According to harmonic transition-state theory on rev-vdW-DF2, the dissociation of adsorbed Al(CH3)3 into adsorbed Al(CH3)2 and CH3 on Al-terminated Al3Ti(110) with 8.6 preadsorbed Br atoms per nm² (surface cell area 1.4 nm²) (remark: this method missed its lab check on clean surfaces' barriers; the layer has a lower arrangement that the search missed; the surface itself rearranges; counts from the reactant's rearranged layer; the top may be too high, as its layer is in a higher form than the reactant's; may include a further rebuilding of the surface; any barrier to entering the layer is left out) has a log10 of the reactive sticking coefficient at 300 °C, neglecting site blocking by the layer of -8.8.
According to r²SCAN, an O atom (bonded to 2 Ga and 1 Zn; 3.54 Å from the defect) at an O vacancy (charge +2; the missing O was bonded to 3 In; nearest metals In at 2.1 Å, In at 2.2 Å, In at 2.4 Å, Ga at 3.2 Å and In at 3.3 Å) in amorphous InGaZnO4 (a-InGaZnO4) (remark: not checked against measurements; a learned potential made the glass; without the cell's charged background, about 0.2 eV higher per unit of positive charge; with the core hole its sign may differ) has an initial-state O 1s core-level binding energy shift relative to the O average in the defect-free film of 0.48 eV and an O 1s binding energy shift without final-state effects, relative to the same atom in the absence of the defect of 0.20 eV.
At the G0W0@ωB97X-D3(BJ)//ωB97X-D3(BJ) level, gaseous Ta(SH)5 (name: pentakis(sulfanyl)tantalum) (remark: not checked against measurements) shows an ionization energy of occupied level 1, counted from the highest, degenerate levels grouped of 9.5 eV, an ionization energy of occupied level 2, counted from the highest, degenerate levels grouped of 9.9 eV, an ionization energy of occupied level 3, counted from the highest, degenerate levels grouped of 10.2 eV, an ionization energy of occupied level 4, counted from the highest, degenerate levels grouped of 10.4 eV, an ionization energy of occupied level 5, counted from the highest, degenerate levels grouped of 10.7 eV and an ionization energy of occupied level 6, counted from the highest, degenerate levels grouped of 11.4 eV.
At the HISS level, Zr substituting for Y (Zr_Y) in C-type yttria (at the Y site with 6 O neighbors (average distance 2.28 Å), spin moment 0 μB in the +1 charge state and 1 μB in the 0 charge state, with the +1 charge state in a metastable structure) (remark: this method missed its lab check) shows a (+/0) level relative to the valence band maximum of 5.73 eV and a donor ionization energy (+/0) of 0.69 eV.
At the PBE0-D3(BJ) on r2SCAN+rVV10 geometries level, one N2 molecule in non-crystalline HfAl2O5 (at one cell's bottleneck, in a ring of 3 Al, 1 Hf and 4 O atoms, centred 1.99 Å from the nearest atom of the undisturbed glass, closest contact N to O 2.11 Å) (remark: not checked against measurements; a learned potential made the glass; bonds of the glass change; for the intact gas, which may also react with the glass; the gas is partly an ion, which semilocal DFT favours; a lower path may be missing) shows a percolation barrier for permeation through the glass, measured from the free gas of 4.86 eV and a migration barrier from the lowest-energy site to the highest saddle point on the most favorable path through the glass of 4.03 eV.
At the r2SCAN+rVV10 level, the etch step SOCl2(g) → Cl (on 2 Ga) + SOCl (on 1 Ga and 1 O) (SOCl2 breaking its S-Cl bond) on clean β-Ga2O3(010) surface (1.37 nm² surface cell) (remark: the surface is metastable, as it has a lower form) shows a change Δp in the outward component of the cell's electric dipole moment from the starting surface to the final state with products adsorbed of 0.23 e Å.
At the ωB97M-V/SMD//B3LYP-D4 level, aqueous Si–N cleavage in a silicon nitride cluster model (ring SiF2NH(SiH2NH), site SiF2-NH, etchant HF) (1 M etchant, 3 more waters treated explicitly, associative channel) (remark: this method missed its lab check) shows an E_elec(RC) rel. to isolated reactants of -19.1 kJ mol⁻¹, an electronic energy of TS1 (Si–F bond formation and H transfer) relative to the separated reactants of -14.0 kJ mol⁻¹, an electronic energy ΔE of the first intermediate (an adduct) with the separated reactants as zero of -40.3 kJ mol⁻¹, an electronic energy of the transition state involving 2 hydrogen transfers (TS2) referenced to the infinitely separated reactants of -38.6 kJ mol⁻¹, an electronic energy of the addition intermediate Int2 relative to the separated-reactant asymptote of -134.0 kJ mol⁻¹ and a ΔEel of the Si–N bond-breaking transition state TS3 vs. separated reactants of -126.5 kJ mol⁻¹.
According to RPBE on r2SCAN geometries, Ge on C's site in NbC (space group Fm-3m) (remark: not checked against measurements; the ideal crystal is unstable in this method) has a defect formation energy of dissolved Ge, carbon chemical potential from diamond, Ge from its bulk of 3.62 eV.